Simulation summary

According to PET-OMat-S (machine-learned potential), Hf substituting for Ta (site 3 of 3) in Ta5Ru3 (P4/mmm) (1 in 20) has a substitution energy of -0.52 eV.
According to HSE06, As incorporated on the P sublattice (As_{P}) in Co2P2Ta (P-3m1) (on 1 of 12 sublattice sites) has a substitution energy of 1.27 eV.
At the vdW-DF2 level, Pb incorporated on the Ti sublattice (Pb_{Ti}) in PdTe4Ti (P-3m1) (on 1 of 4 sublattice sites) (remark: doubtful: it includes the strain energy of another functional's geometry) shows a substitution energy of 1.85 eV.
According to PBEsol, Y incorporated on the Gd sublattice (Y_{Gd}) (3-fold site) in CGd3I3 (P21/m) (on 1 of 12 sublattice sites) has a substitution energy of -0.04 eV.
At the WC level, Nb incorporated on the Zr sublattice (Nb_{Zr}) in C2SiZr (P3m1) (on 1 of 9 sublattice sites) (remark: doubtful: it includes the strain energy of another functional's geometry) shows a substitution energy of 0.59 eV.
At the HSE06+D3(BJ) level, Sb substituting for Se in W3VS7Se (P3m1) (1 in 4) (remark: doubtful: it includes the strain energy of another functional's geometry) shows a substitution energy of 2.48 eV.
At the PBEsol level, Sc incorporated on the Ag sublattice (Sc_{Ag}) in delafossite AgInO2 (R-3m) (on 1 of 7 sublattice sites) shows a substitution energy of -2.77 eV.
According to HSE06, Cd incorporated on the Sb sublattice (Cd_{Sb}) in HfPdSb (Pnma) (on 1 of 8 sublattice sites) has a substitution energy of 1.11 eV.